Computed values

1. regular Si-O bond near the interface of SiO2 on relaxed Si0.25Ge0.75(001), 2.1 Å into the amorphous SiO2 from interface 1, total charge 0, reaction: among the atoms of Si-O + H2, a step that breaks Si-O and H-H and forms Si-H and O-H: HISS (remark: one path at one site in one model; not checked against measurements) reaction energy (final less initial state) 1.87 eV
2. pristine Hf-O bond near the interface of a monoclinic HfO2(001) layer on amorphous SiO2, 0.1 Å into the monoclinic HfO2 from interface 2, total charge 0, reaction: among the atoms of Hf-O + H2, a step that breaks Si-O and H-H and forms Si-H, Si-O and O-H: r²SCAN+rVV10 (remark: one path at one site in one model; not checked against measurements) reaction energy (final less initial state) 1.40 eV
3. near-interface Hf-O bond (regular, non-defective) in the HfO2/GaAs(110) stack, 1.8 Å into the amorphous HfO2 from interface 1, the upper (110) face of GaAs against HfO2, total charge 0, reaction: Hf-O + H2 → Hf-H + H-O: r2SCAN (remark: one path at one site in one model; the reactants have a lower arrangement; the products have a lower arrangement; not checked against measurements) reaction energy (final less initial state) 0.75 eV
4. unsaturated bond on a Si atom bonded to three other Si atoms, close to the interface of HfO2 on Si(001), 0.6 Å into the Si from interface 1, the upper (001) face of Si against HfO2, total charge 0, reaction: Si-H + H′2 → Si-H′ + HH′: r2SCAN (remark: one path at one site in one model; an end point may not be fully relaxed; the same calculation in HSE06 missed its lab check) reaction energy (final less initial state) 0.10 eV
5. a Ge dangling bond (backed by three Ge) near the interface of HfO2 on Ge(001), 0.7 Å into the Ge from interface 2, the lower (001) face of Ge against HfO2, total charge 0, reaction: Ge-H + H′2 → Ge-H′ + HH′: r²SCAN+rVV10 (remark: one path at one site in one model; an end point may not be fully relaxed; the path dips below its start; not checked against measurements) reaction energy (final less initial state) 0.00 eV
6. near-interface C adatom dangling bond over second-layer C, 3 × Si back bonds, SiO2 on polar 4H-SiC, 0.5 Å into the amorphous SiO2 from interface 1, the Si face, (0001), of 4H-SiC against SiO2, total charge +1, reaction: among the atoms of C-H + H on an anion, a step that breaks C-H and C-H and forms C-C, Si-C and H-H: HSE06 (remark: one path at one site in one model; this method missed its lab check) reaction energy (final less initial state) 2.10 eV
7. Si dangling bond bonded to two O atoms and one Si atom near the interface between SiO2 and Si(110), 1.4 Å into the amorphous SiO2 from interface 1, total charge 0, reaction: among the atoms of Si• + H2S, a step that breaks S-H and forms Si-H: r²SCAN+rVV10 (remark: one path at one site in one model; the reactants have a lower arrangement; the products have a lower arrangement; not checked against measurements) reaction energy (final less initial state) -0.19 eV
8. an As dangling bond (backed by one Al, one Ga and one In) near the interface of Al2O3 on As-terminated In0.5Ga0.5As(001), 1.0 Å into the In0.5Ga0.5As from interface 2, the lower As-terminated (001) face of In0.5Ga0.5As against Al2O3, total charge 0, reaction: As• + H2S → As-SH + H: RPBE (remark: one path at one site in one model; the released atom ends up bonded, not free; an end point may not be fully relaxed; the path dips below its start; the path dips below its end; not checked against measurements) reaction energy (final less initial state) 0.24 eV
9. a Si dangling bond (backed by three O) near the interface of SiO2 on Si0.75Ge0.25(001) strained to Si, 3.6 Å into the amorphous SiO2 from interface 2, total charge 0, reaction: Si-H + NH3 → Si-NH2 + H2: RPBE (remark: one path at one site in one model; the reactants have a lower arrangement; the products have a lower arrangement; not checked against measurements) reaction energy (final less initial state) -0.31 eV
10. SiO2 on fully strained Si0.5Ge0.5(001) (a∥ = a_Si), Si dangling bond (backed by two Si and one Ge, a model of the Pb1 centre) near the interface, 1.0 Å into the Si0.5Ge0.5 from interface 1, total charge 0, reaction: Si• + HF → Si-F + H: r2SCAN (remark: one path at one site in one model; the released atom ends up bonded, not free; not checked against measurements) reaction energy (final less initial state) 0.19 eV
11. silicon dangling bond with two Si neighbors and one O neighbor, near the interface between Si(001) and Al2O3, 0.6 Å into the Si from interface 1, the upper (001) face of Si against Al2O3, total charge 0, reaction: among the atoms of Si-H + HCl, a step that breaks Si-H and O-H and forms Si-Cl, Al-O and H-H: RPBE (remark: one path at one site in one model; the products have a lower arrangement; not checked against measurements) reaction energy (final less initial state) 0.29 eV
12. dangling-bond center As2O≡In• near the interface between Al2O3 and an In-terminated InAs(001) substrate, 0.7 Å into the InAs from interface 2, the lower cation-terminated (001) face of InAs against Al2O3, total charge 0, reaction: In• + NH3 → In-NH2 + H: r2SCAN (remark: one path at one site in one model; the released atom ends up bonded, not free; a carrier stays in the bands, so the reacting atoms have another charge; not checked against measurements) reaction energy (final less initial state) 1.16 eV
13. an N vacancy near the interface of Si3N4 on the polar faces of Al0.25Ga0.75N, 5.0 Å into the amorphous Si3N4 from interface 1, the metal face, (0001), of Al0.25Ga0.75N against Si3N4, total charge +1, reaction: among the atoms of the N vacancy + H2, a step that breaks Si-N, Si-N and H-H and forms H-Si, N-Si, Si-H, Si-H and Si-N: HSE06 (remark: one path at one site in one model; not checked against measurements) reaction energy (final less initial state) -3.04 eV
14. regular bond between Ga and O near the interface of amorphous SiO2 on β-phase Ga2O3(-201), 0.0 Å into the β-Ga2O3 from interface 1, total charge 0, reaction: Ga-O + NH3 → Ga-NH2 + H-O: HISS (remark: one path at one site in one model; an end point may not be fully relaxed; the path dips below its start; not checked against measurements) reaction energy (final less initial state) 0.61 eV